Compound & Space group & Theory & Result \\
\hline
FeF4 & P212121 & r2SCAN+U & energy above hull (E$_{hull}$) 39 meV atom⁻¹; mass density 3.56 g/cc \\
RbBi2 & Fd-3m & r2SCAN+rVV10 & R(450 nm) 77 %; R(550 nm) 86 %; R(633 nm) 91 %; R(650 nm) 91 % \\
Cs3Rb4KCl8 & R-3m & r2SCAN + SOC & hole-band spin splitting 0.00 meV; VB spin-splitting coefficient α 0.00 eV Å; conduction-band spin splitting 0.00 meV; CB spin-splitting coefficient α 0.00 eV Å \\
La6AgTe5 & C2/m & r2SCAN+rVV10 & first-neighbor distance r(Ag–La) 3.15 Å; first-neighbor distance r(La–Te) 3.22 Å \\